| Crystal | Case | Theory | Remark | log10 γ (reaction probability per gas-phase collision with the surface, no blocking by the layer, 300 °C) |
|---|---|---|---|---|
| the reaction HI* → H* + I* on Mo(110) precovered with 3.6 PF3 per nm² | 1.12 nm² cell | harmonic transition-state theory on optB88-vdW//rev-vdW-DF2 | the same calculation in rev-vdW-DF2 missed its lab check on clean surfaces' barriers; any barrier to entering the layer is left out; the saddle is mainly another motion than the bond's breaking | 0.0 |
| the reaction (CH3)2NNH2* → CH3N(CH2)NH2* + H* on Ru(0001) precovered with 1.9 chd per nm² | 1.59 nm² cell, chd: 1,3-cyclohexadiene | harmonic transition-state theory on r2SCAN+rVV10//rev-vdW-DF2 | the same calculation in rev-vdW-DF2 missed its lab check on clean surfaces' barriers; any barrier to entering the layer is left out; may be too fast, as any rise to the separated fragments isn't counted | 0.0 |